DFT results

- titanium molybdenum nitride TiMoN (P4/nmm, No. 129): HISS lowest q = 0 optical phonon frequency ν_opt (minus sign if imaginary) 152.9 cm-1
- SrEuIr4Ge4 (Cmmm): MACE-MPA-0 (machine-learned potential) shear modulus (VRH average) 54.97 GPa, Hill Young's modulus EH 137.4 GPa, maximum zone-centre phonon frequency ω_max of the modelled cell 228.0 cm-1, EuIr2Ge2–SrIr2Ge2 mixing energy (I4/mmm endmembers as reference) 5.441 meV atom⁻¹, Poisson's ratio (Voigt–Reuss–Hill average) 0.250, longitudinal sound velocity vl (polycrystalline) 3.842 km s⁻¹